Formula & Space group & Case & Theory & Calculated band gap [eV] \\
\hline
CaIrGa3 & #107 & lattice fixed to that of CaIrSn3 & r2SCAN+SOC & 0.0 \\